Simulation summary

[PBEsol on HSE06 bands + SOC] cubic AsGa: orientation-averaged electron mobility at 300 K = 9117 cm² V⁻¹ s⁻¹, 300 K electron mobility averaged within the strain plane = 9117 cm² V⁻¹ s⁻¹, electron mobility perpendicular to the strained plane at 300 K = 9117 cm² V⁻¹ s⁻¹, isotropically averaged hole mobility (T = 300 K) = 404.6 cm² V⁻¹ s⁻¹, hole mobility at 300 K averaged over directions in the strained plane = 404.6 cm² V⁻¹ s⁻¹, μh (300 K, perpendicular to the strained plane) = 404.6 cm² V⁻¹ s⁻¹ [lab value: electron mobility 8800 cm²/(V s) (cubic), hole mobility 400 cm²/(V s) (zincblende, 300 K, pure)]
[PBEsol on HSE06 bands + SOC] wurtzite AlN (space group P6₃mc, hexagonal), (0001) biaxial strain, ε = +1%: orientation-averaged electron mobility at 300 K = 757.3 cm² V⁻¹ s⁻¹, 300 K electron mobility averaged within the strain plane = 896.6 cm² V⁻¹ s⁻¹, electron mobility perpendicular to the strained plane at 300 K = 478.8 cm² V⁻¹ s⁻¹, isotropically averaged hole mobility (T = 300 K) = 77.87 cm² V⁻¹ s⁻¹, hole mobility at 300 K averaged over directions in the strained plane = 33.77 cm² V⁻¹ s⁻¹, μh (300 K, perpendicular to the strained plane) = 166.1 cm² V⁻¹ s⁻¹ [lab value: unstrained AlN (P63mc): electron mobility 426 cm²/(V s), hole mobility 14 cm²/(V s) (298 K)]
[PBEsol on HSE06 bands + SOC] BN (space group P-6m2, hexagonal), (0001) biaxial strain, ε = +1.5%: orientation-averaged electron mobility at 300 K = 31.30 cm² V⁻¹ s⁻¹, 300 K electron mobility averaged within the strain plane = 44.91 cm² V⁻¹ s⁻¹, electron mobility perpendicular to the strained plane at 300 K = 4.095 cm² V⁻¹ s⁻¹, isotropically averaged hole mobility (T = 300 K) = 69.72 cm² V⁻¹ s⁻¹, hole mobility at 300 K averaged over directions in the strained plane = 100.7 cm² V⁻¹ s⁻¹, μh (300 K, perpendicular to the strained plane) = 7.861 cm² V⁻¹ s⁻¹ [lab value: unstrained BN (cubic, F-43m): electron mobility 200 cm²/(V s) (300 K), hole mobility 500 cm²/(V s) (300 K)]
[PBEsol on HSE06 bands + SOC] rutile O₂Sn (space group P4₂/mnm, tetragonal): orientation-averaged electron mobility at 300 K = 339.4 cm² V⁻¹ s⁻¹, mobility of electrons within the basal plane at T = 300 K = 290.4 cm² V⁻¹ s⁻¹, electron mobility μe in the c direction at 300 K = 437.4 cm² V⁻¹ s⁻¹ [lab value: electron mobility 250 cm²/(V s) (bulk, approximate value), electron mobility 240 cm²/(V s) (rutile, highest reported, undoped), electron mobility 240 cm²/(V s) (rutile, single crystal, 300 K, Hall mobility)]
[PBEsol on HSE06 bands + SOC] AlGaN₂ (space group R3m, rhombohedral): orientation-averaged electron mobility at 300 K = 1291 cm² V⁻¹ s⁻¹, mobility of electrons within the basal plane at T = 300 K = 1287 cm² V⁻¹ s⁻¹, electron mobility μe in the c direction at 300 K = 1300 cm² V⁻¹ s⁻¹, 300 K electron mobility averaged within the strain plane = 1287 cm² V⁻¹ s⁻¹, electron mobility perpendicular to the strained plane at 300 K = 1300 cm² V⁻¹ s⁻¹, isotropically averaged hole mobility (T = 300 K) = 61.14 cm² V⁻¹ s⁻¹ [lab value: Al0.5Ga0.5N (alloy, P63mc): electron mobility 74 cm²/(V s) (film, 4.4e+18 carriers per cm³, n-type, Si-In co-doped); Al0.5Ga0.5N (alloy, wurtzite, P63mc): hole mobility 2.7 cm²/(V s) (film, 2.2e+17 carriers per cm³, p-type, Mg-doped, on AlN/sapphire template)]
[PBEsol on HSE06 bands + SOC] Mg3ZnO4 (space group P4/mmm), -1.6% biaxial strain in the (001) plane: orientation-averaged electron mobility at 300 K = 231.3 cm² V⁻¹ s⁻¹, 300 K electron mobility averaged within the strain plane = 245.1 cm² V⁻¹ s⁻¹, electron mobility perpendicular to the strained plane at 300 K = 203.9 cm² V⁻¹ s⁻¹
[PBEsol on HSE06 bands + SOC] zinc-blende GaN: orientation-averaged electron mobility at 300 K = 1850 cm² V⁻¹ s⁻¹, isotropically averaged hole mobility (T = 300 K) = 87.19 cm² V⁻¹ s⁻¹ [lab value: electron mobility 760 cm²/(V s) (β, 300 K), hole mobility 350 cm²/(V s) (zincblende)]
[PBEsol on HSE06 bands + SOC] antifluorite Li₂Se (space group Fm-3m, cubic), +0.8% [001] uniaxial strain: orientation-averaged electron mobility at 300 K = 116.1 cm² V⁻¹ s⁻¹, longitudinal electron mobility (parallel to stress, 300 K) = 128.2 cm² V⁻¹ s⁻¹, average μe perpendicular to the stress direction at T = 300 K = 110.1 cm² V⁻¹ s⁻¹, isotropically averaged hole mobility (T = 300 K) = 27.17 cm² V⁻¹ s⁻¹, hole mobility along the stress direction at 300 K = 26.26 cm² V⁻¹ s⁻¹, 300 K mobility of holes averaged over directions perpendicular to the stress = 27.62 cm² V⁻¹ s⁻¹
[PBEsol on HSE06 bands + SOC] zinc-blende CdSe, (001) biaxial strain, ε = -0.8%: orientation-averaged electron mobility at 300 K = 766.2 cm² V⁻¹ s⁻¹, 300 K electron mobility averaged within the strain plane = 767.8 cm² V⁻¹ s⁻¹, electron mobility perpendicular to the strained plane at 300 K = 762.9 cm² V⁻¹ s⁻¹, isotropically averaged hole mobility (T = 300 K) = 53.20 cm² V⁻¹ s⁻¹, hole mobility at 300 K averaged over directions in the strained plane = 56.23 cm² V⁻¹ s⁻¹, μh (300 K, perpendicular to the strained plane) = 47.14 cm² V⁻¹ s⁻¹ [lab value: unstrained CdSe (zincblende, F-43m): hole mobility 10 cm²/(V s) (intrinsic); unstrained CdSe (β, F-43m): electron mobility 500 cm²/(V s) (single crystal, 300 K, largest measured, nearly pure)]
[PBEsol on HSE06 bands + SOC] GaN₂Sc (space group P3m1, trigonal), (0001) biaxial strain, ε = -1.5%: orientation-averaged electron mobility at 300 K = 740.3 cm² V⁻¹ s⁻¹, 300 K electron mobility averaged within the strain plane = 891.5 cm² V⁻¹ s⁻¹, electron mobility perpendicular to the strained plane at 300 K = 437.8 cm² V⁻¹ s⁻¹
[PBEsol on HSE06 bands + SOC] rhombohedral Al₄C₃ (space group R-3m, rhombohedral), pressure: 8 GPa: orientation-averaged electron mobility at 300 K = 292.1 cm² V⁻¹ s⁻¹, mobility of electrons within the basal plane at T = 300 K = 361.2 cm² V⁻¹ s⁻¹, electron mobility μe in the c direction at 300 K = 153.9 cm² V⁻¹ s⁻¹, isotropically averaged hole mobility (T = 300 K) = 21.83 cm² V⁻¹ s⁻¹, hole mobility in the ab plane at 300 K = 27.57 cm² V⁻¹ s⁻¹
[PBEsol on HSE06 bands + SOC] zinc-blende BP (space group F-43m, cubic), pressure: 10 GPa: orientation-averaged electron mobility at 300 K = 1250 cm² V⁻¹ s⁻¹, isotropically averaged hole mobility (T = 300 K) = 932.6 cm² V⁻¹ s⁻¹ [lab value: BP (sphalerite, low-temperature, F-43m) at ambient pressure: hole mobility 70 cm²/(V s) (298 K); BP (zincblende, F-43m) at ambient pressure: electron mobility 120 cm²/(V s)]
[PBEsol on HSE06 bands + SOC] MgO₂Zn (space group P-6m2, hexagonal), (0001) biaxial strain, ε = -1%: orientation-averaged electron mobility at 300 K = 178.9 cm² V⁻¹ s⁻¹, 300 K electron mobility averaged within the strain plane = 187.5 cm² V⁻¹ s⁻¹, electron mobility perpendicular to the strained plane at 300 K = 161.7 cm² V⁻¹ s⁻¹
[PBEsol on HSE06 bands + SOC] Al₂InN₃ (space group I-4m2, tetragonal): orientation-averaged electron mobility at 300 K = 714.0 cm² V⁻¹ s⁻¹, mobility of electrons within the basal plane at T = 300 K = 675.4 cm² V⁻¹ s⁻¹, electron mobility μe in the c direction at 300 K = 791.2 cm² V⁻¹ s⁻¹, isotropically averaged hole mobility (T = 300 K) = 22.49 cm² V⁻¹ s⁻¹, hole mobility in the ab plane at 300 K = 23.53 cm² V⁻¹ s⁻¹, out-of-plane (c-axis) hole mobility at 300 K = 20.41 cm² V⁻¹ s⁻¹
[PBEsol on HSE06 bands + SOC] wurtzite ZnS (space group P63mc): orientation-averaged electron mobility at 300 K = 458.9 cm² V⁻¹ s⁻¹, mobility of electrons within the basal plane at T = 300 K = 451.7 cm² V⁻¹ s⁻¹, electron mobility μe in the c direction at 300 K = 473.2 cm² V⁻¹ s⁻¹, longitudinal electron mobility (parallel to stress, 300 K) = 473.2 cm² V⁻¹ s⁻¹, average μe perpendicular to the stress direction at T = 300 K = 451.7 cm² V⁻¹ s⁻¹, isotropically averaged hole mobility (T = 300 K) = 41.02 cm² V⁻¹ s⁻¹ [lab value: ZnS (phase not stated): electron mobility 0.014 m²/(V s) (293 K), hole mobility 10 cm²/(V s) (single crystal, 300 K); ZnS (wurtzite, P63mc): electron mobility 165 cm²/(V s) (along c, drift mobility); ZnS (α, wurtzite, P63mc): electron mobility 165 cm²/(V s) (in the basal plane)]
[PBEsol on HSE06 bands + SOC] OZn (space group F-43m, cubic), -4.5% [111] uniaxial strain: orientation-averaged electron mobility at 300 K = 290.2 cm² V⁻¹ s⁻¹, longitudinal electron mobility (parallel to stress, 300 K) = 246.0 cm² V⁻¹ s⁻¹, average μe perpendicular to the stress direction at T = 300 K = 312.3 cm² V⁻¹ s⁻¹ [lab value: unstrained OZn (adamantine, P63mc): electron mobility 200 cm²/(V s) (300 K, Hall mobility)]